4H-SiC (P63mc) with Cd on 2.78% of the C sites (1.3×10²¹ cm⁻³) (periodic array of neutral dopants, site beside 4 Si (hexagonal), at the undoped r2SCAN lattice, site symmetry 3m, no spin-orbit coupling) was studied in HSE06 on r²SCAN geometries (remark: not checked against measurements; another form is close in energy, and other methods may prefer it), where its Cd share of the CB edge equals 7.7 % and its spin splitting at the bottom of the conduction band (E_minority − E_majority) equals 0.018 eV.